[GGA-PBEsol] SnIn₂Ti₅ in I4/mmm, tetragonal, (100) slab, 10.3 Å film: surface energy = 1.6 J/m²
[vdW-DF3-opt1] Ta₂HfC₂ in Immm, orthorhombic, (010) slab, 4.3 Å film (remark: doubtful: it includes the strain energy of another functional's geometry): surface energy = 2.7 J/m²
[TM] AlB2-type ZrB2 in P6/mmm: density of states within about 0.4 eV of the Fermi level = 0.104 states/eV per atom
[HSE06 hybrid DFT] SnCu₂SSe₂ in Cmc2₁, orthorhombic (remark: doubtful: it includes the strain energy of another functional's geometry): formation energy = -0.4 eV per atom